monoclinic BeMgBr4 [C2/m, monoclinic]; r²SCAN; electronic permittivity: 3.20
orthorhombic MoRb2Se4 [Pnma, orthorhombic]; r²SCAN; electronic permittivity: 5.25
orthorhombic LuB3O6 [Ibam, orthorhombic]; r²SCAN; electronic permittivity: 3.11
tetragonal CsSeCN [P4mm, tetragonal]; r²SCAN; electronic permittivity: 2.86
rhombohedral NbScCa2O6 [R3, rhombohedral]; r²SCAN; electronic permittivity: 4.40; lowest optical vibration at Γ: 161 cm⁻¹; highest vibration at Γ, with the longitudinal shift: 802 cm⁻¹; mean frequency of the polar vibrations: 235 cm⁻¹
Cs2OsWO8 [I-42m]; r²SCAN; electronic permittivity: 3.05; lowest optical vibration at Γ: -71 cm⁻¹; highest vibration at Γ, with the longitudinal shift: 1007 cm⁻¹
tetragonal Ba4O5 [I4mm, tetragonal]; r²SCAN; electronic permittivity: 3.80; lowest optical vibration at Γ: 63 cm⁻¹; highest vibration at Γ, with the longitudinal shift: 932 cm⁻¹; mean frequency of the polar vibrations: 140 cm⁻¹
rhombohedral RhCuRb2Br6 [R-3, rhombohedral]; r²SCAN; electronic permittivity: 9.34
ZrCl3 [C2/m]; r²SCAN; electronic permittivity: 4.27
tetragonal SnMgS2 [I41/amd, tetragonal]; r²SCAN; electronic permittivity: 16.38
tetragonal Nb2BaK2O7 [I4/mmm, tetragonal]; r²SCAN; electronic permittivity: 4.28; lowest optical vibration at Γ: -72 cm⁻¹; highest vibration at Γ, with the longitudinal shift: 830 cm⁻¹
KAg2SbS4 [I-42m]; r²SCAN; electronic permittivity: 5.91; lowest optical vibration: 9 cm⁻¹; highest vibration at Γ, with the longitudinal shift: 387 cm⁻¹; frequency of Ag in step with its own copies: 75 cm⁻¹
monoclinic Ti3K5O6F5 [P21/m, monoclinic]; r²SCAN; electronic permittivity: 3.02
KTlTe2 [I4/mcm]; r²SCAN; electronic permittivity: 10.18
cubic NbLiF6 [Fm-3m, cubic]; r²SCAN; electronic permittivity: 2.05; lowest optical vibration at Γ: -32 cm⁻¹; highest vibration at Γ, with the longitudinal shift: 716 cm⁻¹
monoclinic Sr3O4 [C2/m, monoclinic]; r²SCAN; electronic permittivity: 3.41; lowest optical vibration at Γ: -40 cm⁻¹; highest vibration at Γ, with the longitudinal shift: 989 cm⁻¹
tetragonal HgTlBr3 [P4/mmm, tetragonal]; r²SCAN; electronic permittivity: 5.50
rhombohedral Sc2O3 [R-3c, rhombohedral]; r²SCAN; electronic permittivity: 4.39; lowest optical vibration at Γ: 209 cm⁻¹; highest vibration at Γ, with the longitudinal shift: 729 cm⁻¹; mean frequency of the polar vibrations: 326 cm⁻¹ [measured: Sc2O3 (Ia-3): electronic permittivity = 4 (square of refractive index)]
trigonal Zn2RbCl5 [P31m, trigonal]; r²SCAN; electronic permittivity: 2.80
tetragonal ZrZnCu2Te4 [P-42m, tetragonal]; r²SCAN; electronic permittivity: 7.94; lowest optical vibration at Γ: 60 cm⁻¹; highest vibration at Γ, with the longitudinal shift: 252 cm⁻¹; polar coupling factor 1/ε∞ − 1/ε0: 0.0123
trigonal LaBaNaCl6 [P3, trigonal]; r²SCAN; electronic permittivity: 3.25
monoclinic Cu3KS2 [C2/m, monoclinic]; r²SCAN; electronic permittivity: 6.99; lowest optical vibration at Γ: 64 cm⁻¹; highest vibration at Γ, with the longitudinal shift: 328 cm⁻¹
tetragonal AlGaNa2Si2O8 [P-4, tetragonal]; r²SCAN; electronic permittivity: 2.39; lowest optical vibration at Γ: 72 cm⁻¹; highest vibration at Γ, with the longitudinal shift: 1069 cm⁻¹; mean frequency of the polar vibrations: 217 cm⁻¹
K2ZnOsO6 [Fm-3m]; r²SCAN; electronic permittivity: 5.14; lowest optical vibration at Γ: 133 cm⁻¹; highest vibration at Γ, with the longitudinal shift: 845 cm⁻¹; mean frequency of the polar vibrations: 158 cm⁻¹
CsSnBr3 [P4/mbm]; r²SCAN; electronic permittivity: 5.67; lowest optical vibration at Γ: -37 cm⁻¹; highest vibration at Γ, with the longitudinal shift: 154 cm⁻¹
rhombohedral Ta3Rb4SbO12 [R3m, rhombohedral]; r²SCAN; electronic permittivity: 4.70; lowest optical vibration at Γ: 76 cm⁻¹; highest vibration at Γ, with the longitudinal shift: 847 cm⁻¹; mean frequency of the polar vibrations: 104 cm⁻¹
orthorhombic AlNaCs2P2 [Ibam, orthorhombic]; r²SCAN; electronic permittivity: 5.65; lowest optical vibration at Γ: 52 cm⁻¹; highest vibration at Γ, with the longitudinal shift: 387 cm⁻¹
hexagonal Na2O2 [P-62m, hexagonal]; r²SCAN; electronic permittivity: 2.36
hexagonal CaLiBO3 [P63/m, hexagonal]; r²SCAN; electronic permittivity: 2.72; lowest optical vibration: 118 cm⁻¹; highest vibration at Γ, with the longitudinal shift: 1356 cm⁻¹; polar coupling factor 1/ε∞ − 1/ε0: 0.231
orthorhombic Zr2ScO5Br [Pmn21, orthorhombic]; r²SCAN; electronic permittivity: 4.45
rhombohedral Sr3BaN2Cl2 [R3m, rhombohedral]; r²SCAN; electronic permittivity: 4.50
NaAgI2 [Pmn21]; r²SCAN; electronic permittivity: 3.39; lowest optical vibration at Γ: 16 cm⁻¹; highest vibration at Γ, with the longitudinal shift: 182 cm⁻¹; mean frequency of the polar vibrations: 91 cm⁻¹